According to LAK + Boltzmann transport with a constant mean free path, body-centered cubic Tl (relaxed using the r2SCAN functional) (remark: the same calculation in r2SCAN missed its lab check; the lattice has imaginary phonons at 295 K in one or more functionals) has an ordinary low-field Hall coefficient R_H at 295 K (negative for electrons) of -0.231 ×10⁻¹⁰ m³/C.